DFT results

Calculations on triclinic CsVSSe2 in P-1, triclinic with DFT (r2SCAN) yield a magnetic moment per atom of 0.2 Bohr magnetons per atom.
Calculations on monoclinic Fe2CoPd in C2/m, monoclinic with DFT-LDA yield a magnetic moment per atom of 1.8 Bohr magnetons per atom.